Simulation summary

* hexagonal Al2GaGeLa2 (P-6m2, No. 187), +1% biaxial strain in (0001), no Poisson relaxation: hybrid DFT (HSE06) theoretical Eg 0.00 eV
* Sc6Se3TeO2 (C2/m): SevenNet-l3i5 (machine-learned potential) ΔEf -1.83 eV/atom
* Heusler CrFe2Ga (Fm-3m): DFT (r2SCAN) lowest optical phonon frequency at Γ (imaginary shown as negative) 172.3 cm⁻¹
* tetragonal Mg2SSe (I-42d, No. 122): hybrid DFT (HSE06) theoretical minimum direct band gap 3.959 eV
* CrSi2-type Ge2Ta: PET-OMAD-S (machine-learned potential) ΔEf -0.32 eV/atom
* Ti2InC (P63/mmc): DFT (r2SCAN) (remark: without LO-TO splitting) highest phonon wavenumber at q = 0 (without LO–TO splitting) 632 cm⁻¹
* orthorhombic B2InTi2 (Cmmm, No. 65): PET-MAD-S 1.6 (machine-learned potential) ΔEf -0.69 eV/atom
* trigonal HfS6TiZr (P3m1, No. 156), uniaxial ε_[11-20] = +1.5%, ε⊥ = 0: rVV10 (remark: doubtful: the cells may differ in a second way, such as a distortion that only some of them made, so their differences needn't come from the stated change) mean nearest-neighbour distance 2.516 Å, distance from titanium to the closest atom in its first coordination shell 2.407 Å, longest Ti bond length in the first coordination shell 2.569 Å
* Sn4Se2STe (Cmmm), on the lattice of Pb4Se2STe: DFT (r2SCAN) mean nearest-neighbour distance 3.056 Å, average nearest-neighbor distance at the 6-coordinate Sn site 3.109 Å
* tetragonal AlBF4 (I-42m, No. 121), keeping the GaBF4 lattice: DFT-PBEsol theoretical Eg 3.31 eV
* tetragonal AsLu2O8V (I-4m2, No. 119): LDA+U (remark: doubtful) mh* (harmonic average over directions) 6.515 m_e
* monoclinic Be2BiPb2Sb3 (C2, No. 5): hybrid DFT (HSE06) (remark: doubtful: it includes the strain energy of another functional's geometry) ΔEf 0.10 eV/atom